Calculated properties

When YSc2AlN4 in No. 65 is calculated with TPSS (remark: doubtful: it includes the strain energy of another functional's geometry), the mixing enthalpy with respect to Cmmm YSc3N4 and Cmmm YAl3N4 is 24.63 meV/atom.